Computed values

| Compound | Space group | System | Theory | Result |
|---|---|---|---|---|
| orthorhombic Ni2PdSi | Cmcm | - | r2SCAN+rVV10 | work of adhesion to Cu(111) by r2SCAN+rVV10 3.57 J/m² |
| beta1-Ni3Si | - | - | r2SCAN+rVV10 | work of adhesion to Cu(111) by r2SCAN+rVV10 3.98 J/m² |
| orthorhombic VRh2 | Cmcm | partner: Cu(111), face: (0 0 1) | r2SCAN+rVV10 | work of adhesion to Cu(111) by r2SCAN+rVV10 4.12 J/m² |
| tetragonal Rh2CdSi | P4/mmm | partner: Cu(111), face: (1 0 2) | r2SCAN+rVV10 | work of adhesion to Cu(111) by r2SCAN+rVV10 3.06 J/m² |
| triclinic Ni7PtSi8 | P-1 | - | r2SCAN+rVV10 | work of adhesion to Cu(111) by r2SCAN+rVV10 3.25 J/m²; energy of the interface with Cu(111) by r2SCAN+rVV10 0.76 J/m²; wetting ratio with Cu(111) by r2SCAN+rVV10 0.872 |
| orthorhombic Sc3MnC3 | Cmcm | - | r2SCAN+rVV10 | work of adhesion to Cu(111) by r2SCAN+rVV10 2.31 J/m² |
| Ni9SnSi2 | P4/mmm | - | r2SCAN+rVV10 | work of adhesion to Cu(111) by r2SCAN+rVV10 3.70 J/m²; energy of the interface with Cu(111) by r2SCAN+rVV10 0.32 J/m²; wetting ratio with Cu(111) by r2SCAN+rVV10 0.994 |
| orthorhombic Sc3MnC4 | Immm | - | r2SCAN+rVV10 | work of adhesion to Cu(111) by r2SCAN+rVV10 2.22 J/m²; energy of the interface with Cu(111) by r2SCAN+rVV10 1.86 J/m²; wetting ratio with Cu(111) by r2SCAN+rVV10 0.596 |